First-principles data

r²SCAN+rVV10 gives AgAuInY(110) (F$\bar{4}$3m) (d$_{slab}$ = 7.3 Å) a density of states within about 0.2 eV of the Fermi level of 0.599 states/eV per atom.